Simulation summary

a-InGaZnO4 at a low density of 5.24 g/cm³, O atom (bonded to 1 Ga and 2 Zn; 3.02 Å from the defect) at an O vacancy (charge +2; the missing O was bonded to 2 Ga and 1 Zn; nearest metals Ga at 2.3 Å, Ga at 2.8 Å, Zn at 3.4 Å and In at 4.0 Å) | DFT (r2SCAN) (remark: such values missed their lab check; a learned potential made the glass) | ¹⁷O C_Q 4.76 MHz | electric field gradient asymmetry parameter 0.38
Si3N4/Al0.25Ga0.75N stack with interfaces on the polar Al0.25Ga0.75N faces, Si atom (bonded to 1 H at 1.51 Å and 4 N at 1.78 to 1.89 Å; bonded to the added H; 5.3 Å into the amorphous Si3N4 from the interface at the N face (000-1) of Al0.25Ga0.75N) at interstitial H (charge -1; 4.9 Å into the amorphous Si3N4 from the interface at the metal face (0001) of Al0.25Ga0.75N) in a stack | hybrid DFT (HSE06) (remark: one small model of the interface) | IAO partial charge on Si in the ground state 1.25 e
Ir(111) with one fcc-bound O atom per four top-layer Ir atoms (2×2 periodicity), C atom (in C6H15O3Si; bonded to 2 H, O and C; C-O 1.42 Å, C-C 1.51 Å; one of 2 alike) of reacted Si(OEt)4 (split into C6H15O3Si (on Ir and O) and C2H5O (on Ir)), coverage = 0.98/nm2 | r2SCAN ΔSCF on r2SCAN+rVV10 geometries (remark: not checked against measurements; other products may be lower) | core-level C 1s binding-energy shift (relative to C bonded to 2 H, O and C in gaseous Si(OEt)4, after adding the adsorbate-free surface's work function) -0.66 eV | initial-state part of the C 1s shift (relative to C bonded to 2 H, O and C in gaseous Si(OEt)4, after adding the adsorbate-free surface's work function) 1.14 eV | final-state (screening) part of the C 1s shift (relative to C bonded to 2 H, O and C in gaseous Si(OEt)4, after adding the adsorbate-free surface's work function) -1.80 eV
bare Ta(110), ordered monolayer of the phosphonic acid C6H7O3P (R-PO(OH)2 → RPO3H* + ½ H2, R = phenyl), 3.72 molecules per nm², 2 per cell | BEEF-vdW on rev-vdW-DF2 geometries (remark: this kind of calculation missed its lab check; such changes were mostly too negative) | WF shift vs. uncoated substrate -2.55 eV
gaseous NF⁺, doublet, cation of: nitrogen monofluoride | ωB97X-D3(BJ) | N–F separation 1.178 Å
interstitial H in amorphous In-Ga-Zn oxide (In:Ga:Zn = 4:2:3), 168-atom sample no. 5, Fermi level at the conduction band minimum, against ½H2 | HISS (remark: a learned potential made the glass; the activation energy is too high, to judge by measurements; the highest saddle's energy is only estimated) | E_f + E_m (lowest formation energy, long-range migration barrier), q = +1 0.60 eV
α-quartz silicon dioxide (P3_221), missing oxygen atom neighboring arsenic at the silicon position (v_O–As_Si), charge 0, spin 1/2, about C1 symmetry, nucleus: O with 2 Si at 1.62 Å, 1.62 Å from the atom with the most spin, the lower in isotropic coupling's size of 2 such | hybrid DFT (HSE06) | oxygen-17 hyperfine interaction tensor eigenvalue closest to zero -41.5 MHz | intermediate-magnitude principal value of the ¹⁷O hyperfine tensor -42.5 MHz | principal component of A(¹⁷O) with the largest absolute value -69.4 MHz | core-polarization contribution to the ¹⁷O isotropic hyperfine coupling constant 6.33 MHz
bare W(110) surface, reaction [CH3S]* + HfCp(NMe2)3 → NMe2* + [CH3S]Hf(C5H5)(NMe2)2 (HfCp(NMe2)3 = (cyclopentadienyl)tris(dimethylamido)hafnium) at a full inhibitor layer of methanethiol (bound by MeSH → CH3S* + ½ H2; 8.1 per nm²), 1.48 nm² periodic slab model | rev-vdW-DF2//r2SCAN+rVV10 (remark: not checked against measurements; from a constrained structure, not a true saddle) | transition-state energy relative to the separated reactants 5.19 eV | activation energy E_a referenced to the adsorbed state 5.81 eV